| Formula | Space group | Method | Density [g/cm³] | Mean distance to the nearest neighbour [Å] | Lattice constant a [Å] | Lattice constant c [Å] | Mean distance from the Fe site to its first shell of neighbours [Å] |
|---|---|---|---|---|---|---|---|
| tetragonal Al4Fe5Ge | P4/mmm | GGA-PBEsol | 6.648 | 2.450 | 2.846 | 14.18 | 2.547 |